First-principles data

When Ti2V3S4Se6 (space group P3m1) is calculated with TASK, the density of states within about 0.4 eV of the Fermi level is 0.419 states/eV per atom, the spin polarisation near the Fermi level is 71.34 % and the largest spin moment on one atom is 1.635 μB.
When In₃Sc₄Te₄Y (space group I4mm) is calculated with GGA-PBEsol, the density of states within about 0.4 eV of the Fermi level is 0.885 states/eV per atom and the highest zone-centre vibration of the computed cell is 255.9 cm⁻¹.
We ran MS-B86bl on NPtSr₂Zn (space group P4/mmm) and found that its density of states within about 0.4 eV of the Fermi level is 0.601 states/eV per atom.
We ran HSE12 on GePbPt₁₀ (space group P1̄) and found that its density of states within about 0.4 eV of the Fermi level is 0.508 states/eV per atom.
We ran HSE on ordered Cd₀.₇₅Hg₀.₂₅TlCl (space group I4̄2m) and found that its density of states within about 0.4 eV of the Fermi level is 0.092 states/eV per atom and its energy of mixing from HgTlCl and CdTlCl in the P4/nmm structure is -2.459 meV/atom.
When modderite (AsCo) is calculated with HISS+SOC, the density of states within about 0.4 eV of the Fermi level is 0.307 states/eV per atom.
When Ge4S5Se3 (space group Pm) (on the lattice of Pt4S5Se3) is calculated with HSE06+D3(BJ) (remark: doubtful: it relaxed to a cell whose proportions differ from the given one's by over 8%), the density of states within about 0.4 eV of the Fermi level is 0.112 states/eV per atom.
We ran DFT-LDA on Co₂FeIn₄ (space group I4/mmm) (remark: doubtful) and found that its density of states within about 0.4 eV of the Fermi level is 0.811 states/eV per atom, its spin polarisation near the Fermi level is -17.92 % and its largest spin moment on one atom is 1.514 μB.